First-principles data

| Compound | Space group | Case | Functional | Result |
|---|---|---|---|---|
| Cu | Fm-3m | Ni-F pair (Ni on Cu's site and F on Cu's site), 108-site supercell, 4.33 Å apart, on lattice sites 4.37 Å apart, sharing 1 host neighbour | r2SCAN | change in relaxation volume upon pair formation 0.1 Å³; maximum displacement d_max of the host atoms 0.07 angstrom; Ni Bader charge -0.06 e; shortest nickel-copper distance 2.49 angstrom; displacement of Ni from the ideal lattice site 0.01 angstrom; F Bader charge -0.75 e |
| rhodium | Fm-3m | Ru_Rh-O_i pair, supercell of 108 sites, pair distance 4.20 Å, 1 shared host neighbour, O with 4 neighbouring Rh | r2SCAN | change in relaxation volume upon pair formation -0.1 Å³; maximum displacement d_max of the host atoms 0.27 angstrom; Ru Bader charge 0.24 e; shortest ruthenium-rhodium distance 2.54 angstrom; displacement of Ru from the ideal lattice site 0.05 angstrom; O Bader charge -0.85 e |
| CuAl2 | I4/mcm | Si-O pair (Si on Cu's site and interstitial O), θ phase structure, 96-site supercell, 3.09 Å apart, sharing 2 host neighbours, O beside 4 Al | r2SCAN | change in relaxation volume upon pair formation 0.1 Å³; maximum displacement d_max of the host atoms 0.21 angstrom; Si Bader charge -2.06 e; shortest silicon-copper distance 2.34 angstrom; displacement of Si from the ideal lattice site 0.12 angstrom; O Bader charge -1.82 e |
| molybdenum | Im-3m | Ru-Cl complex formed by replacing two Mo atoms with one Ru and one Cl, 108-site supercell, 3.06 Å apart on lattice sites 2.73 Å apart, no shared host neighbours | r2SCAN | change in relaxation volume upon pair formation -0.2 Å³; maximum displacement d_max of the host atoms 0.08 angstrom; Ru Bader charge -0.78 e; shortest ruthenium-molybdenum distance 2.66 angstrom; displacement of Ru from the ideal lattice site 0.06 angstrom; Cl Bader charge -0.78 e |